Crystal	Theory	Remark	0 K thermochemical threshold energy [eV]
the gas-phase dissociative electron attachment e⁻ + NH → N + H⁻	PBE0-D3(BJ)//ωB97X-D3(BJ)	not checked against measurements	2.89